Calculated properties

Compound  Space group  System  Functional  Remark  Result
Sb2SSeTe  No. 12  (100)-plane biaxial strain: -3%, cell clamped out of plane  PBEsol+D3  -  total energy per atom referenced to zero strain 20.79 meV per atom; mean in-plane normal stress in the tension-positive convention -4.512 GPa
La5Y3Sb8  No. 166  biaxial ε∥ = +2.25%, (0001) plane  vdW-DF3-opt1  -  total energy per atom referenced to zero strain 8.049 meV per atom; mean in-plane normal stress in the tension-positive convention 1.850 GPa
CdHgSeTe  No. 25  biaxial ε∥ = +1%, (010) plane  Stillinger-Weber (force field)  -  total energy per atom referenced to zero strain 1.556 meV per atom; mean in-plane normal stress in the tension-positive convention 0.799 GPa
Au2CuAgIn4Te8  No. 38  biaxial ε∥ = +3%, (001) plane  PBEsol  -  total energy per atom referenced to zero strain 7.101 meV per atom; mean in-plane normal stress in the tension-positive convention 1.244 GPa
AlGa  No. 166  biaxial ε∥ = -1.5%, (0001) plane  r2SCAN  doubtful: the k-mesh, or the interpolation on it, may be too coarse  total energy per atom referenced to zero strain 3.830 meV per atom; mean in-plane normal stress in the tension-positive convention -2.439 GPa
Ta3NbFe4Co4Ga4  No. 215  biaxial ε∥ = -1.5%, (111) plane  PET-OMat-S (machine-learned potential)  -  total energy per atom referenced to zero strain 7.422 meV per atom; mean in-plane normal stress in the tension-positive convention -6.191 GPa
SnZnSe2  -  sheet, +1.2% biaxial strain in its plane  r2SCAN  -  total energy per atom referenced to zero strain 2.361 meV per atom; mean normal membrane stress (tension positive) 0.985 N/m
CaSnTeO6  No. 149  under uniaxial strain of +3% in the [1-100] direction  MACE-MPA-0 (machine-learned potential)  -  total energy per atom referenced to zero strain 6.383 meV per atom; stress along the uniaxial loading direction (positive for tension) 4.885 GPa
Pt7Pd  No. 225  biaxial ε∥ = +1.5%, (001) plane  GFN1-xTB (tight binding)  -  total energy per atom referenced to zero strain 0.831 meV per atom; mean in-plane normal stress in the tension-positive convention 0.580 GPa
Pb5HgS6  C2/m  +1.6% biaxial strain in the (001) plane, other dimensions held  r2SCAN  -  total energy per atom referenced to zero strain 4.523 meV per atom; mean in-plane normal stress in the tension-positive convention 1.743 GPa
epsilon-indium(II) selenide  -  under uniaxial strain of +1.2% in the [11-20] direction  MACE-MPA-0+D3(BJ) (machine-learned potential)  -  total energy per atom referenced to zero strain 0.720 meV per atom; stress along the uniaxial loading direction (positive for tension) 0.627 GPa
Fe2Pd3Ni3  No. 6  biaxial ε∥ = -1.5%, (001) plane  PET-OMat-S (machine-learned potential)  -  total energy per atom referenced to zero strain 5.830 meV per atom; mean in-plane normal stress in the tension-positive convention -4.905 GPa
zincblende SiGe  -  under uniaxial strain of -1.2% in the [001] direction  Tersoff (force field)  -  total energy per atom referenced to zero strain 1.040 meV per atom; stress along the uniaxial loading direction (positive for tension) -1.295 GPa
Fr9Bi2Sb  No. 71  biaxial ε∥ = -2.25%, (010) plane  r2SCAN  -  total energy per atom referenced to zero strain 1.014 meV per atom; mean in-plane normal stress in the tension-positive convention -0.131 GPa
beta1-Cu3Al  -  biaxial ε∥ = -1.5%, (110) plane  EAM (force field)  -  total energy per atom referenced to zero strain 6.753 meV per atom; mean in-plane normal stress in the tension-positive convention -6.898 GPa
Mo2SSe3  P3m1  +3% biaxial strain in the (0001) plane, other dimensions held  r2SCAN+D3(BJ)  -  total energy per atom referenced to zero strain 25.02 meV per atom; mean in-plane normal stress in the tension-positive convention 6.573 GPa
AuCd-type MoPt  -  +1% uniaxial deformation along [100], cell otherwise fixed  MEAM (force field)  -  total energy per atom referenced to zero strain 2.001 meV per atom; stress along the uniaxial loading direction (positive for tension) 4.251 GPa
Ba3SrNb2O9  No. 194  biaxial ε∥ = +3%, (0001) plane  SevenNet-l3i5 (machine-learned potential)  -  total energy per atom referenced to zero strain 14.53 meV per atom; mean in-plane normal stress in the tension-positive convention 4.358 GPa
CrV2CN2  No. 69  biaxial ε∥ = +0.5%, (001) plane  MACE-MPA-0 (machine-learned potential)  -  total energy per atom referenced to zero strain 0.855 meV per atom; mean in-plane normal stress in the tension-positive convention 3.151 GPa
Fe3Pt2Pd3  No. 115  (001)-plane biaxial strain: +4.5%, cell clamped out of plane  PBEsol  doubtful  total energy per atom referenced to zero strain 69.88 meV per atom
Fe2Ni3Cu  No. 123  biaxial ε∥ = -0.75%, (110) plane  SevenNet-0 (machine-learned potential)  -  total energy per atom referenced to zero strain 0.486 meV per atom; mean in-plane normal stress in the tension-positive convention -0.891 GPa
Cu2CdGeTe4  I-4  -3% biaxial strain in the (001) plane  r2SCAN  -  total energy per atom referenced to zero strain 10.97 meV per atom; mean in-plane normal stress in the tension-positive convention -2.035 GPa
LaNiO3  No. 167  under uniaxial strain of +2.4% in the [1-100] direction  SevenNet-0 (machine-learned potential)  -  total energy per atom referenced to zero strain 2.198 meV per atom; stress along the uniaxial loading direction (positive for tension) 2.639 GPa
RbScGaF7  Amm2  -1.2% uniaxial strain along [001]  r2SCAN  -  total energy per atom referenced to zero strain 0.776 meV per atom; stress along the uniaxial loading direction (positive for tension) -1.166 GPa